DFT results

gadolinium gallium tungsten oxide GdGaWO<sub>6</sub> (P2<sub>1</sub>, #4) by DFT (r2SCAN) → V/N 12 Å³/atom
barium iron oxide Ba<sub>4</sub>Fe<sub>4</sub>O<sub>9</sub> (Fmmm, #69) by r2SCAN+U → density ρ 5.80 g cm⁻³
HfTaO<sub>6</sub>B (R3, #146) by DFT-PBE → theoretical band gap 4.1 eV
strontium iron oxide SrFe<sub>2</sub>O<sub>4</sub> (Cm, #8) by DFT (r2SCAN) → theoretical band gap 2.7 eV